Simulation summary

GLLB-SC predicts that SnSiO4 (Cmmm) (-1.5% biaxial strain in the (001) plane) has a computed band gap of 4.9 eV.

vdW-DF3-opt2 predicts that VSi (P213) has a density of states within about 0.2 eV of the Fermi level of 0.503 states/eV per atom.

DFT (r2SCAN) gives CaSnSeO6 (P312) a static permittivity of 10.

DFT (r2SCAN) gives SrAuSb (P-6m2, hexagonal) an energy of formation of -1.0 eV per atom.

DFT-PBEsol predicts that MgCd2Sc6In3 (C2/m, monoclinic) (remark: doubtful: the cell and its end members may not have kept one structure) has an energy of mixing from MgSc2In and CdSc2In in the P4/mmm structure of 0.730 meV/atom.

DFT (r2SCAN) gives SrS4 (P2/m) an energy of formation of -0.8 eV per atom.

DFT (r2SCAN) gives Hg4Se3S (Amm2, orthorhombic) (uniaxially strained by -3% along [010]) a lattice constant a of 4.385 Å, a lattice constant b of 10.32 Å, a lattice constant c of 10.55 Å, a density of 7.452 g/cm³, a mean distance to the nearest neighbour of 2.598 Å and a shortest distance from S to its first shell of neighbours of 2.546 Å.

DD-r2SCANH gives Cu2AlBS4 (I-4, tetragonal) a computed smallest direct gap of 3.171 eV.

DFT-PBEsol predicts that BeCd2ZnTe4 (R3m, rhombohedral) (under biaxial strain of +3% in the (0001) plane) has a lowest optical phonon at the zone centre (negative if imaginary) of 26.86 cm⁻¹.

hybrid DFT (HSE06) gives SrPb2SnTe4 (P2/m) (on the lattice of CaPb2SnTe4) a computed band gap of 0.9 eV.

DFT (r2SCAN) gives NbTaW2Si2 (Fmm2, orthorhombic) (same cell size and shape as HfTaW2Si2) a density of states within about 0.2 eV of the Fermi level of 0.719 states/eV per atom, a Drude plasma energy (mean over directions) of 4.194 eV and a resistivity times mean free path, ρλ (mean over directions) of 11.48 10⁻¹⁶ Ω m².

DFT (r2SCAN) predicts that Cd3FeCu2O6 (C2/m) has a density of states within about 0.4 eV of the Fermi level of 0.153 states/eV per atom, a spin polarisation near the Fermi level of -8.31 % and a largest spin moment on one atom of 2.935 μB.

SCAN+rVV10 predicts that BeAg2GeSe4 (I-4, tetragonal) has a volume of 23 Å³ per atom.

HSE06+D3(BJ) predicts that MgZnPb2Br8 (C2/m, monoclinic) (uniaxially strained by -1.5% along [010]) (remark: without LO-TO splitting) has a top optical phonon of 236 cm⁻¹.

WC predicts that BaAgGa (P4/nmm) has a density of states within about 0.2 eV of the Fermi level of 0.685 states/eV per atom.

DFT-PBEsol predicts that LuCuO2 (P6_3/mmc, hexagonal) (under biaxial strain of -1.5% in the (10-10) plane) has an energy relative to the unstrained cell of 5.917 meV/atom and a mean in-plane stress, positive in tension of -4.488 GPa.